DFT results

## GeMg2O6Si (space group R3)
PBE+U results
average electron effective mass: 0.40 m₀

## MgGeN2 (space group P3m1)
mBJ results
average electron effective mass: 0.22 m₀